Computed values

Q: What does r2SCAN+D3(BJ)-ATM give for the neutral V_Al defect (site 1 of 3) in Al3N7Sc4 (Cm, monoclinic) (42-atom cell) (remark: doubtful: the moment doesn't fit the electron count, so bands are partly filled on this k-mesh)?
A: The calculated largest E_g near the Fermi energy is 0.987 eV and the calculated HOMO-LUMO gap is 0.000 eV.